When a C atom (in C3H9Si; bonded to 3 H and Si; one of 3 alike) of the adsorbed product of the step SiMe3(NMe2) → SiMe3* + NMe2* on bare (100)-oriented germanium surface with asymmetric dimers in a primitive (2×2) pattern (0.78 nm⁻² coverage) is calculated with r²SCAN on r²SCAN+rVV10 geometries (remark: the product may have lower forms), the Bader charge of C (ground state) is -0.65 e, the Bader charge of C (with the core hole, counting its charge) is -1.40 e, the adsorbate's gain of Bader electrons with the core hole (which overstates the charge transfer) is 0.31 and the range of the initial-state C 1s shifts over the like atoms (highest less lowest) is 0.11 eV.
When gaseous CoCl2(NMe3)⁻ (triplet, anion of: dichloro(trimethylamine)cobalt) is calculated with ωB97X-D3(BJ), the zero-point energy is 3.388 eV.
We ran CCSD(T)//ωB97X-D3(BJ) on the gas-phase ion-pair formation e⁻ + PO2 → PO⁺ + O⁻ + e⁻ (remark: not checked against measurements) and found that its thermochemical threshold energy at 0 K is 12.06 eV.
We ran r²SCAN on HSE06 geometries on an Al-on-N antisite in wurtzite aluminum nitride (space group P63mc) (charge +1, spin 3/2, about C3v symmetry, nucleus: Al with 4 N at 1.87 to 1.90 Å, 4.91 Å from the atom with the most spin, mean of 6 alike) and found that its net spin on the atom (in its Voronoi cell) is 0.007 electrons.
We ran HISS on V_O defect in the interface region of a-HfO2 on a-Al2O3 (distance to interface 2 = 0.5 Å, in a-Al2O3, nearest neighbors 2 × Al, 1 × Hf) (remark: one site in one model; a metastable level in HSE06; a nearby site is lower; a lower state of another sort isn't counted; not converged with the cell's size; a lower structure may be missing; the same calculation in HSE06 missed its lab check) and found that its transition level above valence band of amorphous HfO2 (+2/+1) is 3.59 eV.
When a Zn atom (bonded to 4 O and 1 H; to 5 O without the defect; 2.07 Å from the defect) at an O vacancy holding one H (charge +1; as H on metal; the missing O was bonded to 1 Ga and 3 Zn; nearest metals Ga at 1.7 Å, Zn at 2.1 Å, Zn at 2.1 Å, Zn at 2.3 Å and Ga at 3.0 Å) in In-Ga-Zn oxide (amorphous, 1:3:2 metal atomic ratio) is calculated with r2SCAN meta-GGA (remark: not checked against measurements; a learned potential made the glass; without the cell's charged background, about 0.2 eV higher per unit of positive charge; with the core hole its sign may differ), the initial-state Zn 1s binding-energy shift (relative to its element's mean in the defect-free film) is 0.16 eV and the initial-state Zn 1s binding-energy shift (relative to the same atom without the defect) is 0.68 eV.
When a substitutional nitrogen impurity (N_O) in amorphous In-Ga-Zn-O of composition In:Ga:Zn = 2:1:3 (O site, originally CN = 3 with r(O–Zn) = 1.88, 1.92 Å and r(O–In) = 2.04 Å) is calculated with HSE06 hybrid DFT (remark: a learned potential made the glass; not checked against measurements, and a related check on crystals missed; a single hole may be bound too weakly; one site in one model; includes a lasting rearrangement of the glass), the effective correlation energy U is -0.33 eV.
When a defect pair of an Al substitutional on Zn and a Sn substitutional on Zn in wurtzite zinc oxide (space group P63mc) (charge +1, atom: O with 1 Al at 1.76 Å, 2 Zn at 2.00 Å and 1 Sn at 2.39 Å, 1.8 Å from the defect) is calculated with PBEsol ΔSCF on r²SCAN geometries (remark: such values missed their lab check), the core-level O 1s binding-energy shift (relative to the perfect crystal) is 0.19 eV.
We ran r²SCAN+rVV10 on polar o-Hf0.5Zr0.5O2 with 6.25% of the cations replaced by Mg and 3.12% of the O sites left vacant as compensation ((001) film, biaxial strain ε = -2%, one quasi-random cation arrangement in a Hf15Zr15Mg2O62 cell) and found that its mean Bader charge of Mg is 1.76 e, its mean Bader charge of Hf is 2.72 e, its mean Bader charge of Zr is 2.68 e and its mean Bader charge of O is -1.36 e.
When the reaction Si-N + NH3 → Si-NH2 + H-N of one molecule with one Si-N bond in amorphous SiBCN with 8% H (modelled as Si28B24N54C8H10) (at one 1.71 Å bond picked for a low transition state, with the attacked Si bonded to 2 N and 1 C, and the leaving N to 3 Si at angles of 112° and 114° to the bond) is calculated with PBE0-D3(BJ) on r²SCAN+rVV10 geometries (remark: not checked against measurements; the glass is a bond-switching model; this glass's gap and easiest reactions may be those of defects), the energy of the molecule beside the bond before it reacts (relative to the free gas and the empty glass) is -1.94 eV.
When the gas-phase dissociative electron attachment e⁻ + Rh(allyl)(CO) → Rh(CO)⁻ + allyl is calculated with ωB97M-V//ωB97X-D3(BJ) (remark: not checked against measurements), the thermochemical threshold energy at 0 K is 1.86 eV.
When a defect pair of a missing Si atom and interstitial F in 4H-silicon carbide (space group P63mc) (4H polytype, charge -2, spin 1/2, on the quasi-cubic site of Si, about Cs symmetry, nucleus: C with 4 Si at 1.87 to 1.90 Å, 2.94 Å from the atom with the most spin, mean of 2 alike) is calculated with DD-PBE0 on HSE06 geometries, the isotropic ¹³C hyperfine coupling a is 5.60 MHz, the axial ¹³C hyperfine coupling b (A∥ = a + 2b) is 1.49 MHz and the net spin on the atom (in its Voronoi cell) is 0.010 electrons.
We ran r²SCAN-D4//ωB97X-D3(BJ) on the gas-phase ion-pair formation e⁻ + Ir(O)H2 → Ir(O)H⁺ + H⁻ + e⁻ (remark: not checked against measurements) and found that its thermochemical threshold energy at 0 K is 11.60 eV.
We ran DD-RSH-CAM on interstitial H in tetragonal ZrSiO4 (zirconium silicate) (space group I41/amd) (remark: a lower state may be missing; this method missed its lab check) and found that its highest stable charge is 1 e and its lowest stable charge is -1 e.
When an O atom (bonded to 1 Ga at 1.91 Å, 1 In at 2.16 Å and 1 Hf at 2.27 Å; 2.9 Å from the defect's centre; 2.1 Å into the amorphous In3GaZn2O8 from the interface) at N on O's site with added H (charge 0; 2.4 Å into the amorphous In3GaZn2O8 from the interface) in a stack of amorphous HfO2/amorphous In3GaZn2O8 heterostructure is calculated with r²SCAN ΔSCF on HSE06 geometries (remark: atoms' shifts narrowly missed their lab check; one small model of the interface; a lower structure may be missing), the core-level O 1s binding-energy shift (relative to the mean line inside the amorphous In3GaZn2O8 without the defect) is -0.15 eV.
We ran DLPNO-CCSD(T)/CBS//B3LYP-D4 plus ωB97M-V/SMD solvation on the aqueous-phase reaction of F⁻ with GeH2(SiH3)-H (SiGe cluster model) that breaks the Ge-H bond (3 additional explicit water molecules, 1 M etchant, direct pathway without adduct formation) (remark: this method missed its lab check; ωB97M-V's barriers for Ge and SiGe are far above those from measured etch rates) and found that its Gibbs energy barrier at 25 °C (largest rise from the reactants or any minimum reached first) is 194.8 kJ/mol and its log10 of the Eyring rate per bond in s⁻¹ (25 °C, 1 mol/L of etchant) is -21.3.
We ran TASK on r²SCAN geometries on F-43m SiGe containing 2.2×10²⁰ cm⁻³ of Sb_Si defects (0.926% of Si sites) (periodically doped ordered alloy, neutral impurities, r2SCAN cell parameters from before doping, excluding SOC) (remark: not checked against measurements) and found that its Fermi level above the conduction band edge (undoped host with as many electrons in rigid bands) is 0.104 eV and its density of states at the Fermi level (undoped host with as many electrons in rigid bands) is 3.1e+21 per eV per cm³.
We ran HSE06 (partly with r²SCAN force constants) + T-matrix and Boltzmann transport on a Mg substitutional on Al in cubic aluminum phosphide (charge state -1, free-carrier scattering neglected, defect concentration 1 × 10²⁰ cm⁻³) (remark: the same calculation in r2SCAN missed its lab check on dopants that give free carriers; the defect's scattering is probably a little low) and found that its lattice thermal conductivity at 300 K (free paths limited by boundaries to 20 nm) is 12.0 W/(m K), its lattice thermal conductivity at 300 K (free paths limited by boundaries to 100 nm) is 26.7 W/(m K) and its lattice thermal conductivity at 300 K (free paths limited by boundaries to 1000 nm) is 51.0 W/(m K).
When a missing Zr atom in monoclinic zirconia (space group P21/c) (spin-polarized, total moment 0 μB at charge state -2 and 1 μB at charge state -3, not the lowest-energy structure but a metastable one at charge state -2) is calculated with HISS (remark: one charge is never the lowest (negative U); a lower electronic state was found; from an extrapolated curve; such values missed their lab check), the relaxation energy (charge -3, from the geometry of charge -2) is 4.85 eV.
We ran HSE06 hybrid DFT on V_OH defect (one H inside an O vacancy) in a-In-Ga-Zn-O with In:Ga:Zn = 5:1:6 (remark: a learned potential made the glass; not checked against measurements) and found that its standard deviation over sites of the reaction energy per H of filling the vacancy from H2 gas (charge 0 when empty and +1 when filled, Fermi level at the conduction band minimum) is 0.34 eV and its standard deviation over sites of the reaction energy per H of filling the vacancy from H2 gas (charge +2 when empty and +1 when filled, Fermi level at the conduction band minimum) is 0.47 eV.
When the etch reaction CuI(s) + 2 CO(g) → CuI(CO)2(g) of bulk CuI (space group F-43m) is calculated with rev-vdW-DF2//r²SCAN+rVV10 (remark: only r2SCAN+rVV10 has a lab check's verdict), the overall reaction energy per atom removed is -0.15 eV.
When an O vacancy holding one H in amorphous In-Ga-Zn oxide (In:Ga:Zn = 2:1:2) (charge +1, with H bonded to Zn at 1.70 Å, Zn at 1.75 Å, and 2.68 Å from the nearest O) is calculated with r2SCAN meta-GGA (remark: a learned potential made the glass; this method's wavenumbers just missed their lab check), the highest harmonic wavenumber of H is 1283 cm-1 and the Bader charge of H is -0.42 e.
When tetragonal (P42/nmc) Hf0.5Zr0.5O2 co-doped with La on 6.25% and Ge on 3.12% of the cation sites, with compensating vacancies on 1.56% of the O sites (stress-free, Zr15Hf14La2GeO63 SQS supercell, one configuration) is calculated with HSE06 hybrid DFT (remark: not checked against measurements), the mean optical permittivity is 4.53.
We ran scalar-relativistic PBE0 on a two-atom system of uncharged Fe and Os in free space (ΔE = E_pair − ΣE_atom, lowest electronic state identified) (remark: not checked against measurements) and found that its interaction energy (0.3 Å apart) is 10783.6 eV, its interaction energy (0.35 Å apart) is 7135.8 eV, its interaction energy (0.4 Å apart) is 4821.8 eV, its interaction energy (0.45 Å apart) is 3363.1 eV, its interaction energy (0.5 Å apart) is 2411.9 eV and its interaction energy (0.6 Å apart) is 1299.6 eV.
When the asymmetric Σ11 CSL [1-10] tilt boundary joining the (441) and (-2-25) planes of two fcc aluminum grains is calculated with GGA-PBEsol (remark: the same calculation in r2SCAN missed its lab check; a lower structure may exist), the grain boundary energy is 0.454 J/m².
We ran r2SCAN meta-GGA on Se on O's site in monoclinic HfO2 (space group P21/c) (on the O site with 3 Hf neighbours at a mean 2.08 Å, net spin 0 μB at charge +4 and 1 μB at charge +3, in a metastable form at charge +4) (remark: it has rearranged away from the named sites; one charge is never the lowest (negative U); the host also self-traps holes; such barriers missed their lab check, and real ones can be far lower) and found that its classical capture barrier from the configuration-coordinate curves (hole capture at charge +3) is 0.11 eV and its Marcus capture barrier (hole capture at charge +3) is 0.08 eV.
When an O atom (bonded to 1 In, 1 Ga and 1 Zn; 3.05 Å from the defect) at an O vacancy holding one H (charge -1; as H on metal; the missing O was bonded to 2 Ga and 1 Zn; nearest metals Zn at 1.4 Å, Ga at 1.4 Å, Ga at 2.0 Å, Zn at 3.4 Å and Zn at 3.7 Å) in amorphous phase of InGaZnO4 (3 K/ps quench) is calculated with HSE06 on r²SCAN geometries (remark: such values missed their lab check; a learned potential made the glass; it may ionize in a larger cell; metals trap two of the electrons, and in HSE06 such forms are almost never as stable as charge +1), the quadrupole coupling C_Q of ¹⁷O is 3.57 MHz.
We ran transition-state theory on optB88-vdW//r²SCAN+rVV10 on the reaction [C4H9S]* + MoCl5 → Cl* + [C4H9S]MoCl4 at a full inhibitor layer of butanethiol (bound by BuSH + OH* → C4H9S* + H2O; 4.1 per nm²) on native oxide of molybdenum, modeled as amorphous MoO3 with 4.1 OH per nm² (lateral cell area 1.46 nm², under 10 Pa of gas) (remark: not checked against measurements; a lower path may exist; from a constrained structure, not a true saddle; one patch of a glass that a learned potential made; with estimated vibrations) and found that its Arrhenius activation energy of the reaction from the adsorbed state (400 °C) is 1.43 eV, its log10 of the rate constant of the reaction from the adsorbed state in s⁻¹ (400 °C) is 1.7 and its log10 of the reaction probability per collision (400 °C) is -8.7.
We ran r²SCAN+rVV10 on one N2 molecule in BPSG (Si28B6P4O75 model, Si:B:P = 14:3:2) (at one cell's bottleneck, in a ring of 9 Si, 2 B and 11 O atoms, centred 1.99 Å from the nearest atom of the undisturbed glass, closest contact N to B 2.56 Å, at the transition state) (remark: the glass is a bond-switching model) and found that its harmonic wavenumber of the guest with the glass held still (highest mode) is 2480 cm-1, its harmonic wavenumber of the guest with the glass held still (2nd highest mode) is 280 cm-1, its harmonic wavenumber of the guest with the glass held still (3rd highest mode) is 280 cm-1, its harmonic wavenumber of the guest with the glass held still (4th highest mode) is 160 cm-1 and its harmonic wavenumber of the guest with the glass held still (5th highest mode) is 160 cm-1.
When an unsupported (001) film with a thickness of 1.07 nm, made of tetragonal Al3Ti (titanium trialuminide) (space group I4/mmm) (D022 structure, 5 atomic layers, both faces Al-terminated) is calculated with PBEsol on rescaled r²SCAN geometries (remark: this method missed its lab check on elements' work functions), the work function is 4.26 eV.
When gaseous WOCl2 (name: dichlorooxotungsten) is calculated with ωB97M-V//ωB97X-D3(BJ), the W 5d share of the extra electron's orbital in the relaxed anion is 66 %, the W 6s share of the extra electron's orbital in the relaxed anion is 32 % and the root-mean-square radius of the extra electron's orbital in the relaxed anion is 1.6 Å.
When the gas-phase protolysis MoBr4 + HI → MoBr3I + HBr is calculated with ωB97M-V//ωB97X-D3(BJ) (remark: this method missed its lab check on transition metals' reaction enthalpies), the reaction enthalpy at 298 K is 2.1 kJ/mol, the Gibbs energy of reaction at 100 °C and 1 bar is -1.3 kJ/mol, the Gibbs energy of reaction at 200 °C and 1 bar is -2.2 kJ/mol, the Gibbs energy of reaction at 300 °C and 1 bar is -3.0 kJ/mol and the Gibbs energy of reaction at 400 °C and 1 bar is -3.8 kJ/mol.